Simulation summary

## single Pt atom on free-standing monolayer 1H-TaS2 with a single Ta vacancy
RPBE on rev-vdW-DF2 geometries results
remark: not checked against measurements; a trap on the path costs more to leave; leaving the opening costs more
through-sheet diffusion barrier from where the atom lands: 0.10 eV

## single In atom on free-standing 1L 1H-MoS2 with one S vacancy in the upper face at ε = +2% (biaxial tension)
RPBE on r2SCAN+rVV10 geometries results
remark: not checked against measurements; the top is a crossing of two electronic states
Ea for penetration of the sheet from above, from the landing site: 5.70 eV
permeation barrier through the sheet from the lower side, relative to the adsorption site where the atom lands: 5.37 eV

## one Ta atom on free-standing monolayer 1T-SnS2 with two S vacancies, one in each face and as close as they can be
HSE06+rVV10 on r2SCAN+rVV10 geometries results
remark: not checked against measurements; a trap on the path costs more to leave
through-sheet diffusion barrier from where the atom lands: 0.92 eV

## lone vanadium atom on a free-standing one-layer 1T-TiS2 membrane with two S vacancies, one in each face and as near each other as possible
HSE06+rVV10 on r2SCAN+rVV10 geometries results
remark: not checked against measurements; the empty opening is metastable; assumes that the spin changes freely
through-sheet diffusion barrier from where the atom lands: 1.11 eV

## Sr adatom on free-standing 1L 1H-MoSe2 with a MoSe6 nanopore (one Mo and all six Se bonded to it absent)
HSE06+rVV10 on r2SCAN+rVV10 geometries results
remark: not checked against measurements; the empty opening is metastable; leaving the opening costs more
through-sheet diffusion barrier from where the atom lands: 0.32 eV

## one Sc atom on free-standing pristine monolayer 1T-HfSe2
HSE06+rVV10 on r2SCAN+rVV10 geometries results
remark: not checked against measurements
through-sheet diffusion barrier from where the atom lands: 2.51 eV